Y5Ge3 in P6_3/mcm / DFT-HSE06 / average DOS within approximately ±0.4 eV of the Fermi level 0.416 states/eV per atom
Si4C3Ge in Pmn2_1, neutral silicon vacancy (V_Si) (next to 3 C), 32-atom simulation cell, with respect to the elemental phases / DFT-HSE06 (remark: doubtful: it includes the strain energy of another functional's geometry) / E_form 1.05 eV
platinum monoboride (PtB) in R-3m, palladium replacing platinum (Pd_Pt), on 1 of 14 sublattice sites / DFT-r2SCAN / ΔE_sub 0.27 eV
Ag6BiAsO8 in R3 / DFT-PBEsol (remark: doubtful: it relaxed to a cell whose proportions differ from the given one's by over 8%) / average DOS within approximately ±0.4 eV of the Fermi level 0.509 states/eV per atom / maximum phonon frequency at Γ (simulation cell) 679.4 1/cm / formation energy referenced to the R3c phases of Ag3AsO4 and Ag3BiO4 45.87 meV atom⁻¹